compound	case	functional	remark	result
non-polar orthorhombic (Pbcn) Hf0.75Zr0.25O2 with Mg on 6.25% of the cation sites and compensating vacancies on 3.12% of the O sites	stress-free, one quasi-random Hf23Zr7Mg2O62 cell	r2SCAN+rVV10	-	volume per cation site 36.24 Å³
Si- and Ti-codoped o-HfO2 (Pca2₁), Si at 3.12% and Ti at 3.12% of the cation sublattice	zero external stress, single Hf30SiTiO64 SQS cell, lowest-lying free (unconstrained) switching path found, 32-f.u. cell	r2SCAN+rVV10	-	volume per cation site (at the transition state) 33.18 Å³; calculated band gap (at the transition state) 3.75 eV
Hf0.5Zr0.5O2:(Sc,Cl) in the polar Pca2₁ phase, 6.25% cation-site Sc and 3.12% anion-site Cl	zero stress, one Hf15Zr15Sc2O62Cl2 SQS supercell, coherent switching path through the t-phase	r2SCAN+rVV10	the tetragonal structure is distorted	volume per cation site (at the transition state) 34.63 Å³; calculated band gap (at the transition state) 4.31 eV
polar orthorhombic (Pca21) HfO2 with Y on 6.25% of the cation sites and W on 3.12% of the cation sites	stress-free, one quasi-random Hf29Y2WO64 cell, lowest unconstrained path found for polarization reversal in 32 formula units	r2SCAN+rVV10	-	volume per cation site (at the transition state) 33.61 Å³; calculated band gap (at the transition state) 3.41 eV
polar Pca2₁ phase of ZrO2 with 6.25 cat.% In and compensating vacancies on 1.56% of O sites	(001) layer under equibiaxial strain of 0%, one Zr30In2O63 special quasi-random cell, domain-wall-free switching with interchange of spacer and polar sublayers	r2SCAN+rVV10	-	volume per cation site (at the transition state) 34.08 Å³; calculated band gap (at the transition state) 4.04 eV
polar Pca2₁ phase of HfO2 with 12.5 cat.% Y and compensating vacancies on 3.12% of O sites	(111) thin film, 0% epitaxial strain, one Hf28Y4O62 SQS supercell, lowest unconstrained path found for ferroelectric switching of 32 f.u.	r2SCAN+rVV10	-	volume per cation site (at the transition state) 33.78 Å³; calculated band gap (at the transition state) 4.52 eV
Zr-doped wurtzite Zn0.67Mg0.33O with Zr on 2.08% of cation sites and charge-compensating vacancies on 2.08% of cation sites	zero stress, single Zn30Mg16ZrO48 SQS, homogeneous polarization switching via the nonpolar h-BN-like phase	r2SCAN+rVV10	-	volume per cation site (at the transition state) 22.72 Å³; c/a ratio (at the transition state) 1.346; calculated band gap (at the transition state) 2.23 eV
Sr- and W-codoped o-Hf0.5Zr0.5O2 (Pca2₁), Sr at 6.25% and W at 6.25% of the cation sublattice	zero external stress, single Hf14Zr14Sr2W2O64 SQS cell, lowest-lying free (unconstrained) switching path found, 32-f.u. cell	r2SCAN+rVV10	-	volume per cation site (at the transition state) 34.50 Å³; calculated band gap (at the transition state) 3.03 eV
Mg/Hf co-doped rocksalt Al0.67Sc0.33N with 4.17% Mg and 4.17% Hf on the cation sites	fully relaxed Al28Sc16Hf2Mg2N48 supercell, one special quasi-random structure	r2SCAN+rVV10	-	volume per cation site 19.18 Å³
polar orthorhombic (Pca2_1) Hf0.5Zr0.5O2, Al on 6.25% of cation sites, Ti on 3.12% of cation sites, compensating O vacancies on 1.56% of O sites	zero external stress, single Zr15Hf14Al2TiO63 SQS cell, lowest-lying free (unconstrained) switching path found, 32-f.u. cell	r2SCAN+rVV10	-	volume per cation site (at the transition state) 33.28 Å³; calculated band gap (at the transition state) 3.64 eV
wurtzite ZnO with Hf on 2.08% of the cation sites and compensating vacancies on 2.08% of the cation sites	stress-free, one quasi-random Zn46HfO48 cell, lowest unconstrained path found for polarization reversal in 48 formula units	r2SCAN+rVV10	-	volume per cation site (at the transition state) 23.93 Å³; c/a ratio (at the transition state) 1.590; calculated band gap (at the transition state) 1.09 eV
o-ZrO2 (Pca2_1) anion-codoped with N (3.12% of the anion sites) and H (3.12% of the anion sites)	Pbcm-mediated uniform switching, O displaced through the metal planes, Zr32O60N2H2 supercell, no external stress	r2SCAN+rVV10	-	volume per cation site (at the transition state) 33.25 Å³; calculated band gap (at the transition state) 3.92 eV
Ba/Ta co-doped orthorhombic Pbcn Hf0.5Zr0.5O2 with 6.25% Ba and 12.5% Ta on the cation sites	fully relaxed Hf13Zr13Ta4Ba2O64 supercell, one special quasi-random structure	r2SCAN+rVV10	-	volume per cation site 36.78 Å³
zinc-blende-phase Al0.67Sc0.33N alloyed with As on 4.17% of the anion sublattice	fully relaxed Al32Sc16N46As2 supercell, one special quasi-random structure	r2SCAN+rVV10	-	volume per cation site 24.02 Å³
polar Pca2₁ phase of ZrO2 with 3.12 cat.% Zn and compensating vacancies on 1.56% of O sites	(001) film, εxx = εyy = +2%, single SQS cell (Zr31ZnO63)	r2SCAN+rVV10	-	volume per cation site 34.88 Å³; mean polar displacement of the anions from their fluorite sites 0.244 Å; mean in-plane stress (positive if tensile) 7.5 GPa
Sr- and Nb-codoped o-ZrO2 (Pca2₁), Sr at 3.12% and Nb at 6.25% of the cation sublattice	σ = 0, Zr29Nb2SrO64 SQS (one configuration), homogeneous P reversal through Pbcm, O anions traversing the metal planes	r2SCAN+rVV10	-	volume per cation site (at the transition state) 33.29 Å³; calculated band gap (at the transition state) 3.68 eV
polar orthorhombic (Pca2_1) HfO2, Mg on 3.12% of cation sites, compensating O vacancies on 1.56% of O sites, uncompensated O vacancies on 1.56% of O sites	σ = 0, Hf31MgO62 SQS (one configuration), homogeneous P reversal through Pbcm, O anions traversing the metal planes	r2SCAN+rVV10	-	volume per cation site (at the transition state) 32.22 Å³; calculated band gap (at the transition state) 1.82 eV
polar orthorhombic (Pca21) Hf0.5Zr0.5O2 with Sr on 3.12% of the cation sites and compensating vacancies on 1.56% of the O sites	clamped to the polar phase's (001) plane at +3% biaxial strain, in its own lowest orientation, one quasi-random Zr16Hf15SrO63 cell	r2SCAN+rVV10	-	volume per cation site 34.94 Å³; mean in-plane stress (positive if tensile) 8.1 GPa
Si- and Ce-codoped o-HfO2 (Pca2₁), Si at 3.12% and Ce at 3.12% of the cation sublattice	zero external stress, single Hf30SiCeO64 SQS cell, lowest-lying free (unconstrained) switching path found, 32-f.u. cell	r2SCAN+rVV10	the saddle is unconfirmed	volume per cation site (at the transition state) 33.40 Å³; calculated band gap (at the transition state) 2.55 eV
wurtzite-type ZnO with manganese substituted on 4.17% of the cation sites	zero external stress, single Zn46Mn2O48 SQS cell, lowest-lying free (unconstrained) switching path found, 48-f.u. cell	r2SCAN+rVV10	-	volume per cation site (at the transition state) 24.04 Å³; c/a ratio (at the transition state) 1.608; calculated band gap (at the transition state) 0.20 eV
ZB ZnO containing indium dopants on 8.33% of cation sites and compensating cation vacancies at a site fraction of 4.17%	fully relaxed Zn42In4O48 supercell, one special quasi-random structure	r2SCAN+rVV10	-	volume per cation site 23.61 Å³
wurtzite-type ZnS with cadmium substituted on 50% of the cation sites	fully relaxed Zn24Cd24S48 supercell, one special quasi-random structure	r2SCAN+rVV10	-	volume per cation site 44.04 Å³; c/a ratio 1.634; mean internal parameter u 0.3754
HfO2 in the tetragonal P42/nmc structure with Ho replacing 18.8% of the cations, charge-balanced by vacancies on 4.69% of the O sites	fully relaxed Hf26Ho6O61 supercell, one special quasi-random structure	r2SCAN+rVV10	the tetragonal cell is distorted, and is tetragonal only on average; nearer to cubic than to tetragonal	volume per cation site 33.55 Å³
polar Pca2₁ phase of Hf0.5Zr0.5O2 with 3.12 cat.% Ba and compensating vacancies on 1.56% of O sites	uniform cation-plane-crossing switching path through Pbcm (oxygen crosses), (001) film, ε_biax = +2%, one quasirandom Zr16Hf15BaO63 cell	r2SCAN+rVV10	-	volume per cation site (at the transition state) 33.73 Å³; calculated band gap (at the transition state) 3.60 eV
Li-P codoped zincblende GaN with 4.17% and 4.17% of the cations replaced, respectively	fully relaxed Ga44Li2P2N48 supercell, one special quasi-random structure	r2SCAN+rVV10	-	volume per cation site 22.38 Å³
zinc blende AlN with Zn on 16.7% of the cation sites and Ge on 16.7% of the cation sites	stress-free, one quasi-random Al32Zn8Ge8N48 cell	r2SCAN+rVV10	-	volume per cation site 21.41 Å³
polar orthorhombic (Pca21) ZrO2 with Lu on 6.25% of the cation sites and compensating vacancies on 1.56% of the O sites	(111) film at +2% biaxial strain, one quasi-random Zr30Lu2O63 cell, uniform polarization reversal through the tetragonal structure	r2SCAN+rVV10	the tetragonal structure is distorted	volume per cation site (at the transition state) 34.69 Å³; calculated band gap (at the transition state) 4.10 eV
Tb-doped antipolar orthorhombic Pbca Hf0.5Zr0.5O2 with 6.25% Tb on the cation sites and 1.56% charge-compensating O vacancies on the O sites	fully relaxed Hf15Zr15Tb2O63 supercell, one special quasi-random structure	r2SCAN+rVV10	-	volume per cation site 33.68 Å³
Ba/Mo co-doped orthorhombic Pbcn HfO2 with 3.12% Ba and 3.12% Mo on the cation sites	fully relaxed Hf30BaMoO64 supercell, one special quasi-random structure	r2SCAN+rVV10	-	volume per cation site 36.60 Å³
Zn-doped layered hexagonal BeO (4.17% of cation sites, layers held flat)	fully relaxed Be46Zn2O48 supercell, one special quasi-random structure	r2SCAN+rVV10	-	volume per cation site 16.43 Å³; c/a ratio 1.904
polar Pca2₁ phase of HfO2 with 6.25 cat.% Nd and compensating vacancies on 1.56% of O sites	εxx = εyy = 0% referred to the polar phase's (001) plane, this phase's own lowest-energy orientation, one SQS realization, Hf30Nd2O63	r2SCAN+rVV10	-	volume per cation site 33.68 Å³; mean in-plane stress (positive if tensile) 0.0 GPa
antipolar Hf0.5Zr0.5O2, orthorhombic, SG 61 (Pbca)	εxx = εyy = +3% referred to the polar phase's (011) plane, this phase's own lowest-energy orientation, one SQS realization, Hf16Zr16O64	r2SCAN+rVV10	-	volume per cation site 34.52 Å³; mean in-plane stress (positive if tensile) 12.5 GPa